First-principles data

| Formula | Symmetry | measured | Theory | Calculated bandgap [eV] |
|---|---|---|---|---|
| cubic cadmium sulfide | F-43m | band gap = 2.4 eV (sphalerite) | LDA | 0.9 |